DFT results

formula  space group  case  theory  remark  result  experiment
AlN  Fm-3m  -  HSEsol  -  theoretical band gap 5.97 eV  AlN (2H, P63mc): band gap 6.2 eV (direct)
orthorhombic HfFe₆Ga₆  #71  -1.5% biaxial strain parallel to (001)  PET-OMat-S (machine-learned potential)  -  atomic volume 13.5 A^3/atom  -
tetragonal perovskite SrSnO₃  -  +3% biaxial strain parallel to (100)  rigid-ion Morse (force field)  -  energy difference ΔE with respect to the unstrained lattice 21.41 meV atom⁻¹; average in-plane normal stress (+ tensile, − compressive) 8.156 GPa  -
tetragonal LiNa₂SbI₆  #83  -  DFT (PBE)  doubtful: the gap is so narrow that the bands may be inverted  electron band mass 0.07 m₀  -
cubic TlO₄Cl  #216  -  HSE06@PBE  -  theoretical minimum direct band gap 6.223 eV  -
α′-Ag3In  Pm-3m  +1.5% biaxial strain in the (110) plane  RPBE  -  near-Fermi-level density of states (DOS, window half-width ≈ 0.2 eV) 0.288 states/eV per atom; mean Fermi speed 12.32 10⁵ m/s  -
antifluorite K₂Se  -  in the K₂S lattice  DFT (PBE)  -  softest optical mode frequency at q = 0 (negative if unstable) 135.8 cm^-1; ⟨ε∞⟩ 3.326  -
hexagonal ZrTiN₂  #187  -1.5% biaxial strain parallel to (0001)  DFT (PBEsol)  -  lattice parameter along the a axis 3.002 Å; c 5.295 Å; density 6.713 g/cm^3; average nearest-neighbour interatomic distance 2.159 Å; shortest N nearest-neighbour distance 2.137 Å; largest N–ligand distance in the first coordination shell 2.227 Å  -